compound  space group  system  functional  remark  result
tetragonal Sr$_{2}$Au$_{3}$Zn$_{4}$Al  P$\bar{4}$m2  -  LDA  -  DOS near E$_{F}$ (about ±0.4 eV) 0.452 states/eV per atom
(110)-oriented orthorhombic ScIrGa$_{2}$ surface  Cmcm  7.7-Å-thick slab  PET-MAD-S 1.6 (machine-learned potential)  -  surface energy σ 1.95 J/m2
monoclinic HfGe$_{2}$Si$_{3}$N$_{8}$  C2/m  point defect $\mathrm{Ge_{Si}}^{0}$ (4-fold site), calculated in a cell of 56 atoms  r2SCAN  -  average nearest-neighbor outward relaxation at the defect site 0.088 Å; maximum host-atom displacement 0.094 Å
AuOCl  R-3  H substituting for O, 1 in 12  PBEsol  -  energy of substitution 1.34 eV
(110)-oriented tetragonal Sr$_{2}$MgZn surface  P4/mmm  11.0-Å-thick slab  r2SCAN  -  electron work function 2.62 eV
tetragonal KNa$_{2}$AsS$_{4}$  I$\bar{4}$2m  point defect $\mathrm{Vac_{As}}^{0}$, calculated in a cell of 32 atoms  PBEsol  -  total spin magnetic moment of the cell 1 μB; maximum site-projected spin moment 0.132 μB
monoclinic SnSiS$_{2}$Te$_{2}$  P2$_{1}$  -  r2SCAN+D3(BJ)  -  average bond length from Sn to its 2 closest atoms 2.449 Å
orthorhombic Sc$_{2}$S$_{2}$Se  Immm  -  MACE-MPA-0 (machine-learned potential)  -  Hill-averaged shear modulus G$_{H}$ 33.52 GPa; Young's modulus E in the Hill approximation 81.42 GPa; Voigt-Reuss-Hill Poisson ratio ν$_{VRH}$ 0.214; longitudinal wave velocity of the polycrystalline aggregate 5.220 km s⁻¹; transverse acoustic velocity v$_{T}$ in polycrystalline form 3.147 km s⁻¹; Debye temperature from elastic constants 365.0 K
tetragonal Ti$_{2}$RhPtAg$_{2}$Al$_{2}$  P$\bar{4}$m2  -  r2SCAN+SOC  -  V/N 15.4 Å3/atom
cubic Nb$_{9}$Mo$_{7}$  Pm$\bar{3}$m  point defect $\mathrm{Ta_{Nb}}$ (next to 8 Nb), 1 out of 18  r2SCAN+SOC  doubtful: it includes the strain energy of another functional's geometry  energy of substitution 0.01 eV
fluorite-type PuH$_{2}$  -  point defect $\mathrm{Vac_{H}}^{0}$, calculated in a cell of 24 atoms  MVS  not the ground state  DOS near E$_{F}$ (about ±0.4 eV) 0.552 states/eV per atom; spin polarization near the Fermi level 44.95 %; total spin magnetic moment of the cell 39.05 μB; maximum site-projected spin moment 4.845 μB
MgRh4Se8  F-43m  (001) surface, 15.6 Å film  HSE06  -  DOS near E$_{F}$ (about ±0.2 eV) 0.405 states/eV per atom
(100)-oriented orthorhombic CdHg$_{2}$Zn$_{2}$Se$_{5}$ surface  Imm2  4.2-Å-thick slab  r2SCAN+rVV10  -  ionisation energy 5.48 eV
rhombohedral Sr$_{3}$Bi$_{2}$Se$_{6}$  R$\bar{3}$m  -  r2SCAN+D3(BJ)  -  lattice constant a 4.294 Å; cell parameter along the c axis 61.45 Å
Cs2ThCl6  Fm-3m  (111) surface, 18.5 Å film  TASK  -  ionisation energy 7.64 eV
tetragonal Hf$_{2}$InAl  P4/mmm  -  r2SCAN  -  lattice constant a 3.031 Å; cell parameter along the c axis 8.681 Å; ρ$_{calc}$ 10.38 g cm⁻³; average nearest-neighbor distance 2.956 Å; average bond length from Hf to its 12 closest atoms 3.045 Å
tetragonal Ta$_{2}$AuAl  P4mm  -  HSE06  -  DOS near E$_{F}$ (about ±0.2 eV) 0.378 states/eV per atom; avg. Fermi velocity v$_{F}$ 5.278 10⁵ m/s
(100)-oriented tetragonal CaMg$_{5}$La$_{2}$ surface  I4/mmm  12.4-Å-thick slab  HSE06  -  calculated band-gap energy 0.00 eV
(10$\bar{1}$0)-oriented rhombohedral BaNi$_{2}$Si surface  R$\bar{3}$m  11.6-Å-thick slab  HISS  -  electron work function 2.97 eV
cubic Zr$_{6}$AgIn  Pm$\bar{3}$  point defect $\mathrm{Mg_{In}}$, 1 out of 4  r2SCAN+D3(BJ)-ATM+SOC  -  DOS near E$_{F}$ (about ±0.4 eV) 0.958 states/eV per atom
hexagonal HfWRuC  P$\bar{6}$m2  point defect $\mathrm{Vac_{Ru}}^{0}$ (next to 6 Hf and 6 Ru), calculated in a cell of 32 atoms  r2SCAN+SOC  -  DOS near E$_{F}$ (about ±0.4 eV) 0.527 states/eV per atom
rhombohedral K$_{2}$SrCr$_{2}$O$_{8}$  R$\bar{3}$m  point defect $\mathrm{Vac_{Sr}}^{0}$, 52-atom supercell, elemental reference states  PBEsol  doubtful: the cell's symmetry or starting geometry may have kept it from a lower structure  E$_{form}$ 10.92 eV
(100)-oriented tetragonal BaCaZn surface  I4mm  13.5-Å-thick slab  HSE06  -  electron work function 2.70 eV
Y3Au2Ag3  P-62m  -  PET-OMat-S (machine-learned potential)  -  Hill-averaged shear modulus G$_{H}$ 27.19 GPa; Young's modulus E in the Hill approximation 72.50 GPa; elastic modulus C$_{11}$ 110.5 GPa; elastic modulus C$_{12}$ 54.47 GPa; elastic modulus C$_{13}$ 58.35 GPa; elastic modulus C$_{33}$ 91.83 GPa